First-principles data

Within r2SCAN, the (001) face of Y3IrO (space group Cmcm, orthorhombic) is found to have an E_vac − EF of 2.85 eV.
Within r²SCAN+rVV10, BaCdS2 (space group Pnma, orthorhombic) is found to have a computed direct band gap of 2.11 eV.
Within r2SCAN, CaY7Ag2GeSi6As3 (space group Cm, monoclinic) is found to have a net magnetization of 0.00 μ_B/atom.
Within r2SCAN, Na6LiAl3Ge2O12 (space group P1) is found to have a formation energy of -2.37 eV atom⁻¹.
Within r2SCAN, Zr9C3As4N3 (space group R3m, rhombohedral) is found to have a net magnetization of 0.00 μ_B/atom.
Hf2Zr4AgHg (space group Pmmm, orthorhombic) was studied in r²SCAN+rVV10, where its V/N equals 21.0 Å3/atom.
Within r²SCAN+rVV10, CrV5F24 (space group P2, monoclinic) is found to have a bulk modulus of 36 GPa.
Within r2SCAN, ordered Hf2.5Zr0.5S4 (space group Pm, monoclinic) is found to have a shear modulus μ of 68 GPa and a Young modulus of 167 GPa.